Calculated properties

| Crystal | System | Functional | Remark | Result |
|---|---|---|---|---|
| the aqueous cleavage of the Si-O bond of Si(C6H5)(OH)2-OSiH3 (a cluster model of a low-k film or a silane's monolayer) by HF with H3O⁺ | 3 further explicit waters, etchant at 1 mol/L, its parts already together, associative path | r²SCAN-D4/SMD//B3LYP-D4 | this method missed its lab check | effective activation Gibbs energy at 25 °C (maximum rise above the lowest preceding minimum, reactants included) 50.2 kJ mol⁻¹; per-bond log10 TST rate (rate in s⁻¹) for 1 M preassociated etchant at T = 25 °C 4.0 |
| monoclinic hafnium oxide | Sc-W pair (ScHf–WHf), charge +2, spin 1/2, about C1 symmetry, nucleus: O with 3 Hf at 2.03 to 2.16 Å, 2.75 Å from the atom with the most spin | HSE06 | - | ¹⁷O HFC principal value A_ii (lowest in magnitude) 0.57 MHz; principal component of A(¹⁷O) with the second-largest magnitude 0.99 MHz; ¹⁷O principal hyperfine coupling constant (largest in magnitude) -29.3 MHz; core-polarization contribution to the ¹⁷O isotropic hyperfine coupling constant 8.43 MHz |